According to DFT (r2SCAN), NpSi2 [I41/amd] has a mean Bader charge on neptunium atoms of 1.32 e and a mean Bader charge on silicon atoms of -0.66 e.
According to r²SCAN+rVV10, CaLa2Te3 [Immm] has a mean Bader charge on calcium atoms of 1.43 e, a mean Bader charge on lanthanum atoms of 1.52 e and a mean Bader charge on tellurium atoms of -1.49 e.
According to DFT (r2SCAN), Sn7Co3 [Im-3m] has a mean Bader charge on cobalt atoms of -0.49 e and a mean Bader charge on tin atoms of 0.21 e.
At the DFT (r2SCAN) level, Zr6RhSb2 [P-62m] shows a mean Bader charge on zirconium atoms of 1.03 e, a mean Bader charge on rhodium atoms of -2.48 e and a mean Bader charge on antimony atoms of -1.85 e.